Calculated properties

Zn3Ni5 [Cmmm] by r2SCAN => formation enthalpy -0.16 eV/atom
AuNa3O2 [P42/mnm] by r2SCAN => formation enthalpy -1.20 eV/atom